compound	case	method	remark	vacuum-level difference ΔE_vac between the two sides (absolute value) [eV]
isolated slab with 6 metal-atom layers built from bulk non-polar Pbcn HfO2 in the (001) orientation	reference cell for hkl: 4.9 × 5.7 × 5.2 Å, adsorbate loading per face: 2 H2O per 28 Å²	r2SCAN on r2SCAN+rVV10 geometries	not checked against measurements; sensitive to the arrangement of H	0.00
isolated slab with 6 metal-atom layers built from bulk non-polar Pbcn Hf0.5Zr0.5O2 in the (010) orientation	indexing cell: 4.9 × 5.7 × 5.2 Å, cation order: alternating Hf/Zr planes, H2O coverage: 2 per 26 Å² cell on each face	LDA on r2SCAN+rVV10 geometries	not checked against measurements; it may have no barrier to the lower form; sensitive to the arrangement of H; only metastable	0.53
free-standing ZrO2 slab (parent phase: polar orthorhombic Pca21, orientation: (010), cation layers: 6)	polar c axis, coverage of 1 NH3 per 27 Å² on each face	PBEsol on r2SCAN+rVV10 geometries	not checked against measurements; sensitive to the arrangement of H	0.00